Relaxed structures from a DFT study of HCO adsorbed on Ru(0001) precovered with 5.9 C2H5 per nm²

They can include metastable forms and reference structures, such as a clean host or a free molecule. Learned potentials proposed many of the starting structures, and made any amorphous part.

A slab (C13H31ORu64), relaxed in rev-vdW-DF2 with the first 32 atoms held:
109
Lattice="10.8425 0 0 -5.4212 9.3898 0 0 0 25" pbc="T T F"
Ru 0 1.565 6
Ru 2.711 1.565 6
Ru 5.421 1.565 6
Ru 8.132 1.565 6
Ru -1.355 3.912 6
Ru 1.355 3.912 6
Ru 4.066 3.912 6
Ru 6.777 3.912 6
Ru -2.711 6.26 6
Ru 0 6.26 6
Ru 2.711 6.26 6
Ru 5.421 6.26 6
Ru -4.066 8.607 6
Ru -1.355 8.607 6
Ru 1.355 8.607 6
Ru 4.066 8.607 6
Ru 1.355 0.783 8.138
Ru 4.066 0.783 8.138
Ru 6.777 0.783 8.138
Ru 9.487 0.783 8.138
Ru 0 3.13 8.138
Ru 2.711 3.13 8.138
Ru 5.421 3.13 8.138
Ru 8.132 3.13 8.138
Ru -1.355 5.477 8.138
Ru 1.355 5.477 8.138
Ru 4.066 5.477 8.138
Ru 6.777 5.477 8.138
Ru -2.711 7.825 8.138
Ru 0 7.825 8.138
Ru 2.711 7.825 8.138
Ru 5.421 7.825 8.138
Ru 5.433 1.566 10.245
Ru 4.072 3.926 10.248
Ru -0.022 1.566 10.253
Ru 2.724 1.558 10.262
Ru 8.143 1.57 10.275
Ru -1.353 3.887 10.277
Ru 1.353 3.89 10.264
Ru 6.793 3.908 10.288
Ru -2.703 6.274 10.253
Ru -0.01 6.277 10.262
Ru 2.72 6.266 10.256
Ru 5.425 6.26 10.261
Ru -4.048 8.598 10.274
Ru -1.357 8.613 10.266
Ru 1.342 8.601 10.282
Ru 4.066 8.622 10.253
Ru 1.345 0.802 12.307
Ru 6.751 0.777 12.325
Ru 2.739 3.141 12.305
Ru 5.4 3.135 12.32
Ru 1.352 5.445 12.291
Ru 4.063 5.417 12.337
Ru -1.354 5.484 12.289
Ru 6.8 5.514 12.32
Ru 2.724 7.835 12.309
Ru 5.388 7.825 12.311
Ru 4.027 0.738 12.358
Ru 9.478 0.734 12.377
Ru 8.114 3.12 12.41
Ru 0.015 3.2 12.374
Ru 0.032 7.832 12.395
Ru -2.737 7.818 12.512
C 2.985 0.079 14.019
C 4.016 4.139 14.087
H 4.979 7.957 14.129
C 4.105 8.739 14.071
H 3.157 3.382 14.218
H 4.926 3.463 14.244
C 0.365 4.366 14.187
H 1.237 5.134 14.173
H 7.031 5.669 14.166
H 3.195 8.034 14.203
O 1.845 0.665 14.32
C -3.1 6.591 14.28
H 6.949 0.374 14.47
H -0.491 5.019 14.464
H -2.137 6.092 14.514
C 0.357 7.89 14.533
C 8.186 3.179 14.579
H 8.835 2.312 14.759
H -2.048 4.062 14.808
H 1.137 7.155 14.79
H -1.877 9.112 14.903
H -0.576 7.528 14.998
H 5.306 0.551 15.134
C 0.738 9.253 15.086
H 1.475 2.766 15.236
H 6.287 2.378 15.369
C 0.682 3.503 15.419
C 3.941 5.006 15.357
H 3.014 5.598 15.371
H 4.782 5.712 15.398
C 9.669 0.005 15.455
H -0.245 0.591 15.496
H -4.425 7.897 15.469
C 7.021 3.17 15.559
H 6.485 4.129 15.561
C -3.598 7.192 15.603
H 8.821 0.664 15.673
H -0.215 2.943 15.714
H -2.787 7.747 16.098
H 1.184 9.198 16.099
H 0.973 4.136 16.277
H 3.965 4.386 16.272
H 6.927 6.4 16.303
H 4.285 8.631 16.253
H 7.397 3.02 16.591

A slab (C13H31ORu64), relaxed in rev-vdW-DF2 with the first 32 atoms held:
109
Lattice="10.8425 0 0 -5.4212 9.3898 0 0 0 25" pbc="T T F"
Ru 0 1.565 6
Ru 2.711 1.565 6
Ru 5.421 1.565 6
Ru 8.132 1.565 6
Ru -1.355 3.912 6
Ru 1.355 3.912 6
Ru 4.066 3.912 6
Ru 6.777 3.912 6
Ru -2.711 6.26 6
Ru 0 6.26 6
Ru 2.711 6.26 6
Ru 5.421 6.26 6
Ru -4.066 8.607 6
Ru -1.355 8.607 6
Ru 1.355 8.607 6
Ru 4.066 8.607 6
Ru 1.355 0.783 8.138
Ru 4.066 0.783 8.138
Ru 6.777 0.783 8.138
Ru 9.487 0.783 8.138
Ru 0 3.13 8.138
Ru 2.711 3.13 8.138
Ru 5.421 3.13 8.138
Ru 8.132 3.13 8.138
Ru -1.355 5.477 8.138
Ru 1.355 5.477 8.138
Ru 4.066 5.477 8.138
Ru 6.777 5.477 8.138
Ru -2.711 7.825 8.138
Ru 0 7.825 8.138
Ru 2.711 7.825 8.138
Ru 5.421 7.825 8.138
Ru 5.433 1.566 10.245
Ru 4.072 3.926 10.247
Ru -0.022 1.566 10.253
Ru 2.725 1.559 10.261
Ru 8.144 1.57 10.275
Ru -1.352 3.888 10.278
Ru 1.354 3.89 10.264
Ru 6.793 3.908 10.288
Ru -2.703 6.274 10.254
Ru -0.009 6.276 10.262
Ru 2.72 6.266 10.257
Ru 5.425 6.26 10.261
Ru -4.048 8.598 10.274
Ru -1.357 8.613 10.265
Ru 1.343 8.601 10.282
Ru 4.066 8.622 10.253
Ru 1.345 0.802 12.307
Ru 6.751 0.776 12.325
Ru 2.74 3.141 12.305
Ru 5.401 3.135 12.32
Ru 1.353 5.445 12.292
Ru 4.064 5.417 12.337
Ru -1.354 5.484 12.289
Ru 6.801 5.513 12.319
Ru 2.724 7.835 12.309
Ru 5.389 7.826 12.311
Ru 4.027 0.739 12.358
Ru 9.479 0.733 12.377
Ru 8.116 3.12 12.41
Ru 0.016 3.2 12.374
Ru 0.033 7.832 12.395
Ru -2.736 7.816 12.508
C 2.99 0.085 14.019
C 4.022 4.141 14.087
H 4.981 7.954 14.129
C 4.108 8.737 14.071
H 3.163 3.387 14.221
H 4.932 3.464 14.243
C 0.372 4.362 14.189
H 1.245 5.128 14.174
H 7.034 5.668 14.164
H 3.198 8.033 14.204
O 1.847 0.664 14.319
C -3.091 6.587 14.274
H 6.95 0.377 14.467
H -0.48 5.016 14.47
H -2.128 6.084 14.504
C 0.357 7.892 14.532
C 8.193 3.176 14.578
H 8.841 2.307 14.753
H -2.039 4.057 14.809
H 1.134 7.156 14.791
H -1.878 9.11 14.904
H -0.578 7.534 14.997
H 5.307 0.554 15.131
C 0.739 9.256 15.084
H 1.481 2.758 15.234
H 6.291 2.38 15.366
C 0.689 3.495 15.419
C 3.953 5.011 15.356
H 3.028 5.606 15.371
H 4.796 5.716 15.393
C 9.674 0.005 15.455
H -0.241 0.591 15.493
H -4.422 7.876 15.477
C 7.03 3.167 15.56
H 6.498 4.129 15.567
C -3.581 7.185 15.602
H 8.824 0.662 15.674
H -0.21 2.935 15.712
H -2.773 7.752 16.087
H 1.185 9.202 16.096
H 0.979 4.126 16.279
H 3.978 4.395 16.272
H 6.964 6.39 16.308
H 4.292 8.631 16.253
H 7.407 3.01 16.59

A slab (C13H31ORu64), relaxed in rev-vdW-DF2 with the first 32 atoms held:
109
Lattice="10.8425 0 0 -5.4212 9.3898 0 0 0 25" pbc="T T F"
Ru 0 1.565 6
Ru 2.711 1.565 6
Ru 5.421 1.565 6
Ru 8.132 1.565 6
Ru -1.355 3.912 6
Ru 1.355 3.912 6
Ru 4.066 3.912 6
Ru 6.777 3.912 6
Ru -2.711 6.26 6
Ru 0 6.26 6
Ru 2.711 6.26 6
Ru 5.421 6.26 6
Ru -4.066 8.607 6
Ru -1.355 8.607 6
Ru 1.355 8.607 6
Ru 4.066 8.607 6
Ru 1.355 0.783 8.138
Ru 4.066 0.783 8.138
Ru 6.777 0.783 8.138
Ru 9.487 0.783 8.138
Ru 0 3.13 8.138
Ru 2.711 3.13 8.138
Ru 5.421 3.13 8.138
Ru 8.132 3.13 8.138
Ru -1.355 5.477 8.138
Ru 1.355 5.477 8.138
Ru 4.066 5.477 8.138
Ru 6.777 5.477 8.138
Ru -2.711 7.825 8.138
Ru 0 7.825 8.138
Ru 2.711 7.825 8.138
Ru 5.421 7.825 8.138
Ru 5.436 1.582 10.25
Ru 8.113 1.569 10.236
Ru 0.018 6.263 10.246
Ru -4.063 8.597 10.236
Ru -1.36 8.591 10.245
Ru 4.091 8.598 10.245
Ru 0.018 1.556 10.283
Ru 2.703 1.551 10.278
Ru -1.344 3.904 10.281
Ru 1.348 3.924 10.283
Ru 4.086 3.909 10.29
Ru 6.784 3.906 10.258
Ru 2.71 6.247 10.287
Ru -2.707 6.262 10.254
Ru 5.417 6.274 10.256
Ru 1.355 8.61 10.259
Ru 4.087 0.755 12.287
Ru 9.47 0.772 12.297
Ru -0.006 3.102 12.331
Ru 2.708 3.111 12.304
Ru 4.091 5.503 12.329
Ru 6.771 5.506 12.333
Ru 2.71 7.842 12.303
Ru 1.343 0.806 12.382
Ru 6.86 0.772 12.358
Ru 5.42 3.097 12.408
Ru 8.122 3.142 12.382
Ru -1.383 5.444 12.369
Ru 1.411 5.424 12.429
Ru -0.027 7.84 12.35
Ru 5.446 7.796 12.353
Ru -2.656 7.862 12.373
H 0.014 6.201 13.3
C -2.028 4.326 13.918
C 8.037 0.109 14.053
H 9.153 0.439 14.133
C 5.397 6.514 14.069
H -0.271 8.253 14.141
C -1.427 8.485 14.079
H 4.02 0.225 14.25
H 4.524 5.762 14.195
H 6.311 5.828 14.226
H 2.717 8.344 14.156
C 1.485 1.512 14.431
H 2.087 2.445 14.477
C 5.049 2.752 14.539
C 1.666 4.981 14.559
H 5.563 1.792 14.669
H 3.978 2.535 14.676
H 2.609 4.429 14.711
H 2.158 0.739 14.834
H 0.844 4.284 14.785
H -0.451 2.412 15.029
O -1.999 4.274 15.115
C 7.517 0.52 15.44
C 0.299 1.689 15.379
H -1.903 6.786 15.37
H 2.446 6.831 15.438
C 5.327 7.336 15.366
C -1.902 7.884 15.413
H 6.072 8.138 15.36
H -0.223 0.737 15.547
H 7.546 1.614 15.546
H 6.511 4.066 15.545
H 0.675 6.707 15.477
H 4.34 7.807 15.469
H 6.483 0.178 15.598
C 1.608 6.131 15.559
C 5.485 3.691 15.66
H -2.919 8.216 15.653
H 4.807 4.55 15.769
H 8.136 0.085 16.245
H -1.249 8.198 16.247
H 5.495 6.705 16.256
H 0.65 2.049 16.365
H 5.448 3.148 16.623
H 1.66 5.737 16.592

A slab (C13H31ORu64), relaxed in rev-vdW-DF2 with the first 32 atoms held:
109
Lattice="10.8425 0 0 -5.4212 9.3898 0 0 0 25" pbc="T T F"
Ru 0 1.565 6
Ru 2.711 1.565 6
Ru 5.421 1.565 6
Ru 8.132 1.565 6
Ru -1.355 3.912 6
Ru 1.355 3.912 6
Ru 4.066 3.912 6
Ru 6.777 3.912 6
Ru -2.711 6.26 6
Ru 0 6.26 6
Ru 2.711 6.26 6
Ru 5.421 6.26 6
Ru -4.066 8.607 6
Ru -1.355 8.607 6
Ru 1.355 8.607 6
Ru 4.066 8.607 6
Ru 1.355 0.783 8.138
Ru 4.066 0.783 8.138
Ru 6.777 0.783 8.138
Ru 9.487 0.783 8.138
Ru 0 3.13 8.138
Ru 2.711 3.13 8.138
Ru 5.421 3.13 8.138
Ru 8.132 3.13 8.138
Ru -1.355 5.477 8.138
Ru 1.355 5.477 8.138
Ru 4.066 5.477 8.138
Ru 6.777 5.477 8.138
Ru -2.711 7.825 8.138
Ru 0 7.825 8.138
Ru 2.711 7.825 8.138
Ru 5.421 7.825 8.138
Ru 5.429 1.566 10.236
Ru 8.136 1.566 10.239
Ru -1.345 8.627 10.239
Ru -0.011 1.581 10.274
Ru 2.711 1.573 10.258
Ru -1.354 3.895 10.266
Ru 1.344 3.913 10.28
Ru 4.066 3.937 10.255
Ru 6.795 3.894 10.281
Ru -2.704 6.267 10.253
Ru 0.009 6.26 10.28
Ru 2.727 6.259 10.282
Ru 5.402 6.27 10.266
Ru -4.07 8.59 10.274
Ru 1.372 8.601 10.255
Ru 4.074 8.59 10.275
Ru 1.351 0.741 12.315
Ru 4.082 0.732 12.328
Ru 6.786 0.825 12.324
Ru 9.463 0.812 12.322
Ru 5.397 3.127 12.312
Ru 2.723 3.152 12.304
Ru -1.361 5.465 12.31
Ru 1.356 5.483 12.329
Ru 6.78 5.498 12.297
Ru -2.668 7.853 12.3
Ru 0.012 7.876 12.319
Ru 0.063 3.149 12.386
Ru 4.064 5.422 12.4
Ru 2.715 7.799 12.401
Ru 5.449 7.9 12.396
Ru 8.074 3.235 12.499
C 7.646 1.661 13.981
H 5.02 3.194 14.121
C 4.15 3.991 14.088
C 8.066 4.683 14.104
H -1.851 5.403 14.135
H 7.181 5.462 14.119
C -1.331 8.876 14.083
H 1.355 0.312 14.236
H 3.243 3.293 14.214
H -2.192 8.129 14.213
H -0.421 8.191 14.224
O 8.843 1.221 14.29
C -4.887 8.89 14.29
C 0.457 3.181 14.511
H 10.511 0.069 14.645
H 1.465 5.148 14.553
C 2.813 7.668 14.569
H 1.295 2.498 14.728
H 3.253 6.681 14.752
H 3.591 8.406 14.781
H 7.032 1.944 14.861
H -0.439 2.7 14.931
C 0.73 4.537 15.14
H -0.173 5.154 15.236
H -3.621 7.307 15.22
C 4.052 0.341 15.361
H 3.132 0.945 15.399
H 4.907 1.032 15.386
H 0.833 7.213 15.426
C -4.467 7.972 15.445
H 1.276 8.94 15.44
C 4.318 4.582 15.501
H 5.187 5.25 15.543
C 1.669 7.919 15.539
C 8.018 4.217 15.569
H 5.52 7.336 15.718
H 8.802 3.479 15.78
H 7.047 3.755 15.794
H 3.434 5.157 15.802
H 1.179 4.452 16.149
H 4.459 3.781 16.25
H -2.696 5.068 16.262
H -4.202 8.563 16.342
H -1.332 9.107 16.272
H 2.034 7.815 16.581

A slab (C13H31ORu64), relaxed in rev-vdW-DF2 with the first 32 atoms held:
109
Lattice="10.8425 0 0 -5.4212 9.3898 0 0 0 25" pbc="T T F"
Ru 0 1.565 6
Ru 2.711 1.565 6
Ru 5.421 1.565 6
Ru 8.132 1.565 6
Ru -1.355 3.912 6
Ru 1.355 3.912 6
Ru 4.066 3.912 6
Ru 6.777 3.912 6
Ru -2.711 6.26 6
Ru 0 6.26 6
Ru 2.711 6.26 6
Ru 5.421 6.26 6
Ru -4.066 8.607 6
Ru -1.355 8.607 6
Ru 1.355 8.607 6
Ru 4.066 8.607 6
Ru 1.355 0.783 8.138
Ru 4.066 0.783 8.138
Ru 6.777 0.783 8.138
Ru 9.487 0.783 8.138
Ru 0 3.13 8.138
Ru 2.711 3.13 8.138
Ru 5.421 3.13 8.138
Ru 8.132 3.13 8.138
Ru -1.355 5.477 8.138
Ru 1.355 5.477 8.138
Ru 4.066 5.477 8.138
Ru 6.777 5.477 8.138
Ru -2.711 7.825 8.138
Ru 0 7.825 8.138
Ru 2.711 7.825 8.138
Ru 5.421 7.825 8.138
Ru 5.423 1.577 10.233
Ru -0.023 6.261 10.244
Ru 0.012 1.554 10.268
Ru 2.712 1.576 10.279
Ru 8.15 1.565 10.253
Ru -1.348 3.933 10.265
Ru 1.356 3.927 10.275
Ru 4.075 3.895 10.267
Ru 6.77 3.905 10.272
Ru -2.7 6.251 10.265
Ru 2.689 6.263 10.273
Ru 5.438 6.267 10.283
Ru -4.052 8.602 10.267
Ru -1.349 8.584 10.255
Ru 1.358 8.584 10.279
Ru 4.094 8.602 10.251
Ru 1.366 0.786 12.347
Ru 4.088 0.798 12.302
Ru 6.768 0.786 12.28
Ru 9.465 0.873 12.332
Ru 0.018 3.149 12.301
Ru 2.707 3.143 12.325
Ru 8.154 3.115 12.316
Ru 4.017 5.485 12.289
Ru 6.79 5.455 12.336
Ru 2.752 7.871 12.328
Ru 5.438 3.18 12.358
Ru -1.339 5.518 12.404
Ru 1.394 5.479 12.361
Ru 5.367 7.837 12.383
Ru -2.754 7.853 12.432
Ru 0.014 7.913 12.394
H 6.388 0.74 14.1
C 0.12 9.322 14.081
H 4.625 0.619 14.217
C 9.042 1.928 14.198
H 8.332 2.84 14.213
C -3.088 8.588 14.228
C 5.684 4.001 14.315
H 6.502 4.785 14.342
C 2.377 5.315 14.28
H 3.41 5.755 14.274
H 3.288 7.999 14.322
C 4.433 8.061 14.338
O 1.75 0.314 14.424
H 0.134 2.983 14.401
H 2.693 3.103 14.544
H 4.775 4.571 14.527
C -1.116 5.663 14.564
H 4.617 9.12 14.557
H -0.758 6.691 14.682
H 8.447 1.189 14.761
H -0.255 5.025 14.802
H 1.816 6.106 14.814
C -0.576 2.348 14.991
C 2.422 4.035 15.111
H -2.735 8.079 15.158
H 0.022 1.485 15.31
H -3.112 6.034 15.404
H 6.787 2.448 15.452
C 5.887 3.073 15.516
H 4.911 6.19 15.457
H 1.17 8.015 15.493
C 0.324 8.719 15.483
H 5.021 2.401 15.618
H 1.455 3.831 15.585
H 8.277 4.362 15.584
C -2.226 5.407 15.576
C 4.907 7.28 15.568
H 5.937 7.579 15.816
H -0.57 8.178 15.821
H -0.832 2.957 15.877
H 3.174 4.102 15.918
H 5.95 0.119 16.227
H 4.28 7.522 16.446
H 5.961 3.658 16.452
H -1.864 5.627 16.6

A slab (C12H30Ru64), relaxed in rev-vdW-DF2 with the first 32 atoms held:
106
Lattice="10.8425 0 0 -5.4212 9.3898 0 0 0 25" pbc="T T F"
Ru 0 1.565 6
Ru 2.711 1.565 6
Ru 5.421 1.565 6
Ru 8.132 1.565 6
Ru -1.355 3.912 6
Ru 1.355 3.912 6
Ru 4.066 3.912 6
Ru 6.777 3.912 6
Ru -2.711 6.26 6
Ru 0 6.26 6
Ru 2.711 6.26 6
Ru 5.421 6.26 6
Ru -4.066 8.607 6
Ru -1.355 8.607 6
Ru 1.355 8.607 6
Ru 4.066 8.607 6
Ru 1.355 0.783 8.138
Ru 4.066 0.783 8.138
Ru 6.777 0.783 8.138
Ru 9.487 0.783 8.138
Ru 0 3.13 8.138
Ru 2.711 3.13 8.138
Ru 5.421 3.13 8.138
Ru 8.132 3.13 8.138
Ru -1.355 5.477 8.138
Ru 1.355 5.477 8.138
Ru 4.066 5.477 8.138
Ru 6.777 5.477 8.138
Ru -2.711 7.825 8.138
Ru 0 7.825 8.138
Ru 2.711 7.825 8.138
Ru 5.421 7.825 8.138
Ru 4.075 3.93 10.248
Ru -1.351 8.626 10.245
Ru -0.01 1.586 10.259
Ru 2.724 1.578 10.256
Ru 5.44 1.563 10.262
Ru 8.141 1.561 10.259
Ru -1.351 3.901 10.265
Ru 1.343 3.911 10.28
Ru 6.793 3.897 10.271
Ru -2.706 6.269 10.262
Ru 0.007 6.263 10.285
Ru 2.725 6.263 10.276
Ru 5.407 6.266 10.255
Ru -4.064 8.585 10.262
Ru 1.375 8.605 10.286
Ru 4.073 8.583 10.276
Ru 4.069 0.732 12.341
Ru 1.348 0.766 12.277
Ru 6.8 0.821 12.318
Ru 9.476 0.792 12.32
Ru 5.417 3.115 12.334
Ru 2.731 3.158 12.307
Ru -1.351 5.461 12.316
Ru 1.358 5.483 12.328
Ru 6.782 5.479 12.306
Ru -2.689 7.851 12.32
Ru -0.005 7.869 12.322
Ru 0.039 3.158 12.403
Ru 8.115 3.209 12.386
Ru 4.079 5.432 12.38
Ru 2.676 7.835 12.422
Ru 5.43 7.906 12.374
H 1.083 0.567 14.134
C 4.149 4.055 14.081
C 7.996 4.541 14.096
C -1.468 8.868 14.097
C -5.213 9.188 14.11
H 5.019 3.265 14.158
H 3.242 3.364 14.227
H 7.138 5.337 14.169
H -2.343 8.109 14.207
H 10.168 0.482 14.314
H -1.937 5.209 14.276
H -0.572 8.192 14.272
C 0.431 3.177 14.531
H 1.401 5.151 14.603
C 2.652 7.992 14.588
H 1.302 2.527 14.72
H 3.331 7.15 14.791
H 3.209 8.916 14.793
H -0.43 2.664 14.99
C 0.677 4.526 15.186
H 2.915 0.945 15.348
H 6.873 3.148 15.345
H -0.237 5.128 15.287
H -4.079 7.763 15.33
C 3.837 0.345 15.364
H 4.684 1.044 15.429
C 7.805 3.73 15.39
C 4.287 4.759 15.443
H 0.769 7.151 15.385
C 5.879 8.411 15.416
H 8.626 3.016 15.535
H 5.186 5.392 15.463
H 0.934 8.918 15.541
H 3.418 5.398 15.644
C 1.483 7.966 15.562
H 5.02 7.775 15.659
H 1.124 4.432 16.196
H 4.362 4.027 16.268
H 7.763 4.387 16.278
H -4.806 9.101 16.266
H -1.591 9.118 16.282
H 1.86 7.843 16.597
